Simulation summary

Q: What does optB88-vdW//rev-vdW-DF2 give for the reaction Ni(CH2CHCH2)(Cp)* → Ni(cyclo[CCHCHCHCH])(CH2CHCH2)* + H* on Ni-terminated δ-Ni2Si(100) (axes b < a < c) precovered with 2.9 N(CH3)2 per nm² (supercell area of 1.05 nm²) (remark: the same calculation in rev-vdW-DF2 missed its lab check on clean surfaces' barriers; the layer rearranges into a higher form than its reference, and a lower one may exist; an adsorbate's ring lies on the surface, and has nearly left its metal)?
A: The transition-state energy relative to the adsorbed reactant is 0.89 eV.

Task: estimate the transition-state theory on HSE06-D3(BJ)//r²SCAN+rVV10 result for the ligand transfer F* + Al(C2H5)3 → C2H5* + AlF(C2H5)2, which hands C2H5 to a top Si atom (originally bonded to 3 O and 1 F) on α-cristobalite SiO2(101), θ(F) = 4.9 nm⁻² (1.63 nm² supercell) (remark: r2SCAN+rVV10 missed its lab check on barriers; a higher saddle may lie on the way).
Answer: log10 of the rate constant (s⁻¹) from the adsorbed state at 150 °C 1.9, log10 of the rate constant (s⁻¹) from the adsorbed state at 250 °C 3.8 and log10 of the rate constant (s⁻¹) from the adsorbed state at 350 °C 5.0

Q: What does r²SCAN+rVV10//rev-vdW-DF2 give for the reaction Ni(acac)2* → Ni(acac)* + acac* on Al/Ni-terminated NiAl(110) precovered with 4.9 C2H5 per nm² (1.64 nm² cell, acac: acetylacetonate) (remark: the same calculation in rev-vdW-DF2 missed its lab check on clean surfaces' barriers; the layer rearranges into a higher form than its reference, and a lower one may exist; getting through the layer probably has a higher barrier; DFT didn't follow the whole path; the top lies below the separated reactants or products)?
A: The transition-state energy relative to the adsorbed reactant is -0.14 eV and the Ea,app (from the gas-phase reactant) is -0.95 eV.

Task: estimate the GGA-PBEsol result for zincblende AlN containing substitutional Hf (2.08 at.%, cation basis) and C (2.08 at.%, anion basis) (unstressed, disorder represented by a single Al47HfCN47 quasirandom cell) (remark: not checked against measurements).
Answer: energy referenced to the wurtzite polymorph 51.3 meV per formula unit

Task: estimate the harmonic transition-state theory on RPBE//rev-vdW-DF2 result for the elementary step Ni(CH2CHCH2)2* → Ni(CH2CHCH2)(CH2CCH2)* + H* on the Si termination of NiSi2(111) at 15.6 nm⁻² Ni precoverage (supercell area of 1.15 nm²) (remark: may be too fast, as any rise to the separated fragments isn't counted).
Answer: log10 of the reaction probability per incident gas molecule at 300 °C -6.8

Q: What does r²SCAN+rVV10 give for the removal of one surface atom as AlF3(g) on hydroxylated α-Al2O3(1-102), with 4.1 terminal OH and 4.1 bridging OH per nm², after adsorbing 4.9 HF per nm² (1.22 nm² supercell) (remark: not checked against measurements; an upper bound; the starting surface has a lower form)?
A: The energy required for removal at the least strongly held site found, any ligands being taken from the surface is 5.23 eV.

Q: What does r²SCAN-D4/SMD//B3LYP-D4 with no outer waters give for the aqueous equilibrium [Sn(OH)6]²⁻ + C2H5NO2 ⇌ [Sn(C2H4NO2)(OH)5]²⁻ + H2O (ligand, in any protonation state: glycinate) (remark: not checked against measurements, and ωB97M-V/SMD's mean absolute error on binding constants is 9.3 log units)?
A: The log10 equilibrium constant (25 °C) is 3.3.

Task: estimate the rev-vdW-DF2//r²SCAN+rVV10 result for an atomic Br adsorbate on a bare monoclinic ZrO2(-111) slab (adsorbate loading of 0.75 per nm²) (remark: not checked against measurements).
Answer: energy of adsorption, negative when adsorption is favorable -1.22 eV and E(adsorbate/surface) − E(surface) − ½E(Br2) 0.02 eV